Computed values

Crystal; Symmetry; System; Functional; Remark; Result
Cu2As2O7 (copper pyroarsenate); C2/c, no. 15; neutral O vacancy (site 3 of 4), 44-atom supercell, referenced to the pure elements; r2SCAN meta-GGA; not the ground state; formation enthalpy 1.91 eV
TaZr3Se7Te; Cm, no. 8; two-dimensional structure, thickness of 2 layers; rVV10; -; average DOS within approximately ±0.2 eV of the Fermi level 0.375 states/eV per atom
Ni3Pd2GeSi3 (010) surface; Amm2, no. 38; film thickness 16.1 Å; GGA-PBEsol; -; workfunction 4.83 eV
Sn5InAu3Ni3; P3m1, no. 156; neutral Au vacancy (site 1 of 3), periodic cell with 36 atoms; r2SCAN meta-GGA; -; average DOS within approximately ±0.4 eV of the Fermi level 0.444 states/eV per atom
NbV3Au2; Amm2; -; r2SCAN meta-GGA; -; average bond length from V to its 12 closest atoms 2.799 Å
Nb3Si2; P4/mbm; Sr substituting for Nb (6-fold site), 1 in 18; HISS; -; average DOS within approximately ±0.4 eV of the Fermi level 0.352 states/eV per atom
PtLa4; I4/m, no. 87; neutral C in an interstitial position, periodic cell with 25 atoms; r2SCAN meta-GGA; -; largest displacement of a host atom 0.381 Å
Sb2AsTeSe; C2/m; -; r2SCAN meta-GGA; -; average DOS within approximately ±0.4 eV of the Fermi level 0.147 states/eV per atom